At the GW (G0W0 from r²SCAN) level, YSi₂TaO₈ (I4̄m2, No. 119) shows a computed band gap of 5.49 eV.

According to MS1, ordered Zn₀.₆Cd₀.₄S₀.₄Te₀.₆ (Cm, No. 8) has a computed band gap of 0.86 eV.

According to HSE06, Ga8P5Sb3 (Pm) has a computed band gap of 0.56 eV.

According to r²SCAN+SOC, IrPtAl2 (Pmmm) has a computed band gap of 0.00 eV.

According to HSE06, Pb₂Sn₂HgS₅ (Cm, No. 8) ((010)-plane biaxial strain: -0.75%) has a computed band gap of 0.94 eV.

At the GW (G0W0 from r²SCAN) level, Sc₃In₃AlN₇ (R3m, No. 160) shows a computed band gap of 2.17 eV.

At the PBE0 level, LaInOSe₂ (Aem2, No. 39) shows a computed band gap of 2.67 eV.

At the HSE06 level, Heusler NbRu₂Al (+1.5% strain along the [111] axis, no transverse cell relaxation) (remark: doubtful) shows a computed band gap of 0.26 eV.